[DFT-PBEsol] AgCl₆Cs₂Rh (space group P3̄m1, no. 164), +1% biaxial strain in the (10-10) plane: energy relative to the unstrained cell = 0.401 meV/atom, mean in-plane stress, positive in tension = 0.219 GPa
[AM05] ordered In₀.₅Al₀.₅P (space group P4̄m2, no. 115), +1% biaxial strain in the (001) plane: energy relative to the unstrained cell = 1.438 meV/atom, mean in-plane stress, positive in tension = 1.039 GPa
[DFT-r2SCAN] As₄BeGe₂Zn (space group I4̄, no. 82), +2.25% shear strain between [100] and [001]: energy relative to the unstrained cell = 2.112 meV/atom, shear stress = 1.424 GPa
[CHGNet 0.3.0+D3(BJ) (machine-learned potential)] BN (space group F4̄3m, no. 216), +1.5% shear strain between [110] and [001]: energy relative to the unstrained cell = 0.973 meV/atom, shear stress = 3.637 GPa
[DFT-PBEsol] MnAu2Ga (space group Fm-3m), +2.4% uniaxial strain along [110] (remark: doubtful: a reported test of magnetic order or of stability may not show what is said of it): energy relative to the unstrained cell = 0.004 meV/atom
[DFT-PBEsol] orthorhombic SSn (space group Pnma, no. 62), +1.2% biaxial strain in the (010) plane (remark: doubtful: it relaxed to a cell whose proportions differ from the given one's by over 8%): energy relative to the unstrained cell = 1.244 meV/atom, mean in-plane stress, positive in tension = 0.684 GPa
[DFT-r2SCAN] CdCu₂GeSe₃Te (space group Cm, no. 8), +1% uniaxial strain along [010], other dimensions held: energy relative to the unstrained cell = 0.747 meV/atom, uniaxial stress, positive in tension = 0.973 GPa
[r²SCAN+D3(BJ)-ATM] BeS₃Te₂Zn₄ (space group R3m, no. 160), +2% biaxial strain in the (10-10) plane: energy relative to the unstrained cell = 6.518 meV/atom, mean in-plane stress, positive in tension = 2.363 GPa